{"formula": "wz-AlN:Mg,Si with 16.7% Mg and 16.7% Si as percentages of all cation sites", "case": "(0001) film, -3% biaxial strain, Al32Mg8Si8N48 SQS cell, homogeneous polarization switching via the h-BN-like structure", "xc": "r2SCAN+rVV10", "remark": "this method missed its lab check; real films switch at far lower fields", "theoretical intrinsic coercivity from the steepest slope of the polarization-reversal path, forward [MV/cm]": 54.4, "backward intrinsic coercive field (maximum-slope estimate from the switching path) [MV/cm]": 55.5}
{"formula": "polar orthorhombic (Pca21) Hf0.5Zr0.5O2 with La on 3.12% of the cation sites and F on 1.56% of the anion sites", "case": "stress-free, one quasi-random Zr16Hf15LaO63F cell, uniform polarization reversal with oxygen crossing the cation planes, through Pbcm", "xc": "DFT-PBEsol", "remark": "the same calculation in r2SCAN+rVV10 missed its lab check; real films switch at far lower fields", "theoretical intrinsic coercivity from the steepest slope of the polarization-reversal path, forward [MV/cm]": 15.8, "backward intrinsic coercive field (maximum-slope estimate from the switching path) [MV/cm]": 15.9}
{"formula": "wurtzite AlN co-doped with Ca on 2.08% of cation sites and O on 2.08% of anion sites", "case": "0 GPa, one Al47CaN47O quasirandom supercell, spatially uniform +P to −P switching through P6_3/mmc", "xc": "DFT-PBEsol", "remark": "the same calculation in r2SCAN+rVV10 missed its lab check; real films switch at far lower fields", "theoretical intrinsic coercivity from the steepest slope of the polarization-reversal path, forward [MV/cm]": 26.5, "backward intrinsic coercive field (maximum-slope estimate from the switching path) [MV/cm]": 26.6}
{"formula": "o-ZrO2 (Pca2_1) anion-codoped with N (1.56% of the anion sites) and H (1.56% of the anion sites)", "case": "Zr32O62NH cell, zero applied stress, homogeneous P reversal with polar → spacer and spacer → polar layer transformation", "xc": "DFT-PBEsol", "remark": "the same calculation in r2SCAN+rVV10 missed its lab check; real films switch at far lower fields", "theoretical intrinsic coercivity from the steepest slope of the polarization-reversal path, forward [MV/cm]": 10.6, "backward intrinsic coercive field (maximum-slope estimate from the switching path) [MV/cm]": 8.1}